Calculated properties

r²SCAN gives an O atom (bonded to 4 In; 3.54 Å from the defect) at an O vacancy (charge +2; the missing O was bonded to 4 In; nearest metals In at 2.3 Å, In at 2.7 Å, In at 2.7 Å, In at 2.9 Å and In at 3.5 Å) in amorphous In-Zn mixed oxide with a molar In-to-Zn ratio of 5:1 (remark: such values missed their lab check; a learned potential made the glass; includes a lasting rearrangement of the glass) a C_Q(¹⁷O) of -1.53 MHz and an EFG asymmetry parameter η of 0.56.
GGA-PBEsol predicts that O diffusion along the coherent interface of W(001) with TiN(001) (coincidence-site match of 1:1 surface cells, θ = 0°, TiN strain 5.9%, 5.9%) (remark: the same calculation in r2SCAN missed its lab check; an idealized interface) has a segregation energy from the energetically most favorable site in bulk tungsten (negative if exothermic) of -1.54 eV.
HISS predicts that a W vacancy near the interface of amorphous HfO₂ on monolayer WSe₂ (3.2 Å into monolayer WSe₂ from interface 1, site bonded to 6 Se) (remark: one site in one model; a metastable level in HSE06; the carrier is trapped on other atoms nearby; not converged with the cell's size; the same calculation in HSE06 missed its lab check) has a defect level (-2/-3) above the valence band edge of monolayer WSe₂ of 1.17 eV.
HSE06 ΔSCF on r2SCAN+rVV10 geometries predicts that an O atom (in O2; bonded to O, and to Ge of the surface; one of 2 alike) of reacted O2 (inserted into a surface Ge-Ge bond) on Ge(100)-(2×1):H with H–Ge–Ge–H dimers (0.78 nm⁻² coverage) (remark: other products may be lower; less sure, as electrons probably drifted into a level that the hole pulls down) has an O 1s core ionization energy (relative to the vacuum level of the surface with no adsorbate, calibrated using one experimental peak) of 535.96 eV.
r²SCAN predicts that Be on Ru's site in amorphous Ru80P20 (mean over sites) (remark: a learned potential made the glass) has a local moment on the Be atom of 0 μ_B and a first-neighbour distance of the Be atom of 2.34 angstrom.
rev-vdW-DF2 predicts that an ordered monolayer of the alcohol C4H10O (R-OH → RO* + ½ H2, R = butyl) on Au(111) (clean surface) (2-molecule cell, 3.92 molecules/nm²) (remark: this kind of calculation missed its lab check; such tilts were far too large; without the herringbone reconstruction) has an average tail tilt angle from the surface normal of 47.5 degrees.
r2SCAN+rVV10 predicts that the etch step F2(g) → 2 F (together on a further Si), with the surface's Si-Si and Si-H parted, and Si-H formed (the first reaction of F2 near the Si-Si dimer bond of (*Si)2(*SiH)SiF) on H-terminated Si(100)-(2×1), one H per dimer atom (1.18 nm² surface cell) (remark: the saddle may be that of another motion) has a F–F distance at the saddle point, bond broken by the reaction of 1.42 angstrom and a lower bound on the imaginary frequency of the first-order saddle point of 79 cm-1.
optB86b-vdW gives double-layer MoSSe with AbA BcB stacking order and S-terminated outer surfaces (planes S, Mo, Se, Se, Mo, S) (under a normal load of 2 GPa, stacking sequence read from the bottom, uppercase = anion) (remark: not checked against measurements; sensitive to the choice of valence shells) an interlayer spacing d (between the facing atomic planes) of 3.009 angstrom.
r²SCAN gives an Oᵢ-Oᵢ pair in ordered Hf₀.₅Zr₀.₅O₂ (space group Pc, No. 7) (polar orthorhombic phase, Hf and Zr in alternate (001) planes, charge 0, at a 3-fold site of O, C1 symmetry, local vibrational mode: the 2nd highest of 2, mainly a stretch of O-O) (remark: the structure may be metastable in r2SCAN) a normalised kinetic energy distribution (KED) weight in the mode for a neighbouring O atom 1.46 Å away from the defect's O of 0.55 and a fraction of the mode's kinetic energy on the other of the two defect O atoms of 0.42.
r2SCAN with a full core hole gives an O atom (neighbours Ga at 1.89 Å (which has 4 O), Zn at 2.05 Å (5 O), Ga at 2.08 Å (5 O), In at 2.14 Å (5 O)) in amorphous In-Ga-Zn-O (In:Ga:Zn = 3:2:1) (melt-quench model no. 5, without defects, 1 eV smearing, energy calibration from the experimental ZnO peak position) (remark: such values missed their lab check; a learned potential made the glass) an O K-edge absorption onset at a cross section of 0.25 Mb of 532.71 eV, an O K-edge absorption centroid position in the 528–548 eV window of 538.50 eV, a 1st peak energy in O K-XANES (of 2 peaks) of 534.7 eV and an energy of the 2nd of 2 maxima in the oxygen K-edge X-ray absorption spectrum of 537.7 eV.
binary-encounter-Bethe (BEB) theory on G0W0 levels//ωB97X-D3(BJ) predicts that gaseous IF6 (name: iodine hexafluoride) (remark: this method missed its lab check) has a maximum total electron-impact ionization cross section of 10.7 Å².
r2SCAN+rVV10 predicts that the reaction Si-N + HCl → Si-Cl + H-N of one molecule with one Si-N bond in amorphous Si4O5N2 (at one 1.75 Å bond picked for a low transition state, with the attacked Si bonded to 2 O and 2 N, and the leaving N to 3 Si at angles of 115° and 129° to the bond, at the transition state) (remark: a learned potential made the glass; the attacked bond doesn't fully break) has an interatomic distance from the attacked Si center to the leaving-group N of 1.85 angstrom, a Si–Cl distance (attacked atom to the molecule's Cl) of 2.92 angstrom, a separation between the incoming molecule's Cl and the transferred H of 1.72 angstrom and a distance of the transferred hydrogen atom from the leaving nitrogen atom of 1.16 angstrom.
binary-encounter-Bethe (BEB) theory on G0W0 levels//ωB97X-D3(BJ) predicts that gaseous SbO(OH)2 (name: dihydroxooxoantimony) (remark: this method missed its lab check) has a maximum total electron-impact ionization cross section of 9.43 Å².
harmonic transition-state theory on optB88-vdW//rev-vdW-DF2 gives N₂O* → NO* + N* on Ru(0001) precovered with 4.9 C₂H₅/nm² (surface cell area 1.02 nm²) (remark: the same calculation in rev-vdW-DF2 missed its lab check on clean surfaces' barriers; the layer has a lower arrangement that the search missed; the layer rearranges into a higher form than its reference, and a lower one may exist; the search may have missed a lower arrangement of the layer; any barrier to entering the layer is left out) a decadic logarithm of the reactive sticking coefficient at 300 °C in the absence of blocking by the layer of 0.0.
RPBE predicts that a single Ag adatom at an A step (with a square microfacet) of Rh(111) (remark: the same calculation in r2SCAN+rVV10 missed its lab check on barriers) has an energy barrier for adatom hops across the upper terrace of 0.066 eV, a diffusion barrier for hopping along the lower step edge of 0.236 eV, a step-descent barrier by hopping, from the upper step edge of 0.264 eV and an Ehrlich-Schwoebel (ES) barrier, hopping mechanism, as descent saddle minus terrace saddle of 0.213 eV.
HSE06 ΔSCF on r2SCAN geometries predicts that an In atom (neighbours O at 2.15, 2.18, 2.20 and 2.21 Å; H at 1.74 Å; nearest metal Zn at 3.00 Å; 1.74 Å from the defect) at an O vacancy holding two H (charge 0; as two H on metals; the missing O was bonded to 4 In; nearest metals In at 2.2 Å, In at 2.3 Å, In at 2.4 Å, In at 2.8 Å and Zn at 3.0 Å) in amorphous In-Ga-Zn-O (In:Ga:Zn = 2:1:3) (remark: not checked against measurements; a learned potential made the glass) has an In 3d core-level shift (CLS) from the mean In binding energy in the pristine film of -0.03 eV.
PBEsol on HSE06 geometries gives a Ti(Al)-Li(Al) pair in 2H-AlN (charge +1, spin 1, about C1 symmetry, nucleus: Al with 4 N at 1.86 to 1.89 Å, 1.89 Å from the atom with the most spin) (remark: the ground state is unsure) a Voronoi spin population of the atom of 0.000 electrons.
r²SCAN gives interstitial O near the interface of Al2O3 on Al0.25Ga0.75N(0001) (0.9 Å into the amorphous Al2O3 from interface 1, the Ga face, (0001), of Al0.25Ga0.75N against Al2O3, bonded to 3 Al at charge +1, bonded to 3 Al at charge -2) (remark: one site in one model; the glass itself may hold the carrier; the defect moves or rebonds away from this site; its depth differs with its charge; the same calculation in HSE06 missed its lab check) a (+1/0) charge transition level above the VBM of Al₀.₂₅Ga₀.₇₅N of 0.20 eV.
HSE gives In on Hf's site next to interstitial Cu in monoclinic HfO2 (space group P21/c) (charge +1, spin 1/2, about C1 symmetry, nucleus: O with 1 Cu at 1.93 Å and 3 Hf at 2.15 to 2.21 Å, 1.93 Å from the atom with the most spin) a ¹⁷O hyperfine coupling (A_xx + A_yy + A_zz)/3 of -40.5 MHz, a uniaxial hyperfine constant b of the oxygen-17 nucleus (A∥ = a + 2b) of -15.8 MHz, an e²qQ/h for ¹⁷O of -3.13 MHz, an EFG asymmetry parameter η of 0.88, a Voronoi spin population of the atom of 0.086 electrons and a N_s↑ − N_s↓ in the atom's PAW sphere of 0.005 electrons.
r²SCAN gives the Niᵢ defect in ceria (CeO₂) (remark: this charge state isn't settled) a r_min(Ni–O), charge state q = +6 of 1.86 angstrom, a r_min(Ni–O), charge state q = +3 of 1.93 angstrom, a r_min(Ni–O), charge state q = +2 of 2.15 angstrom, a r_min(Ni–O), charge state q = +1 of 2.00 angstrom and a r_min(Ni–O), charge state q = 0 of 2.01 angstrom.
ωB97M(2)//PBE0-D3(BJ) predicts that the gas-phase reaction Zn(C2H5)2 → Zn(C2H5) + C2H5 (remark: not checked against measurements) has a heat of reaction, ΔH, at 298 K of 283.2 kJ mol⁻¹.
PBEsol on r2SCAN geometries gives an Bi atom occupying an Ta site in amorphous Ru₃₇Ta₃₇N₂₆ (arithmetic mean over sites) (remark: not checked against measurements; a learned potential made the glass; only 2 sites gave a value) a substitutional formation energy referenced to bulk Bi and bulk Ta of 3.17 eV.
HSE06 on r2SCAN geometries predicts that an O atom (bonded to 1 Ga and 2 Zn; to 1 In, 1 Ga and 2 Zn without the defect; 2.77 Å from the defect) at interstitial H (charge -1; as a hydroxyl; nearest metals Ga at 2.3 Å, Zn at 2.4 Å, In at 2.9 Å, Zn at 3.1 Å and In at 3.3 Å) in amorphous In-Ga-Zn-O (In:Ga:Zn = 2:1:2) (remark: such values missed their lab check; a learned potential made the glass; the structure isn't a minimum in HSE06; metals trap two of the electrons, and in HSE06 such forms are almost never as stable as charge +1; includes a lasting rearrangement of the glass) has a C_Q(¹⁷O) of 5.22 MHz.
HSE predicts that an O atom (bonded to 3 Al at 1.77 to 1.99 Å; 2.5 Å from the defect's centre; 4.2 Å into the amorphous Al2O3 from the interface at the N face (000-1) of GaN) at interstitial H (charge -1; 4.2 Å into the amorphous Al2O3 from the interface at the Ga face (0001) of GaN) in a stack of Al₂O₃ on (0001) GaN (remark: one small model of the interface; the glass has partly ordered) has a ground-state intrinsic atomic orbital (IAO) charge on the oxygen atom of -0.91 e.